DFT results

rev-vdW-DF2 predicts that Ir(100) with adsorbed CH2C has a sum of net atomic Bader charges over the adsorbate of -0.39 e, a work function change upon adsorption at one adsorbate per 1.19 nm² of -0.32 eV and a highest harmonic vibrational frequency of the adsorbate of 3075 cm-1.